Calculated properties

compound; space group; method; magnetic moment [μB/atom]
orthorhombic MgGeN2; Pna21; r2SCAN; 0.00
LaRhP; P-6m2; PBEsol; 0.00